Ba2Ca2BiAsO [I4mm] by r²SCAN+SOC (remark: The undoped crystal's own electrons and holes change the coefficient by 10 μV/K or more up to 10¹⁹ per cm³ at 600 K and up to 10¹⁹ at 900 K, and the second set's often at heavier doping and lower temperature too. Those values hang on the gap, and on giving electrons and holes the same relaxation time. r2SCAN usually makes a gap too narrow. HSE06 gives these bands a gap of 0.39 eV) → intrinsic Seebeck coefficient at 300 K -16 μV K⁻¹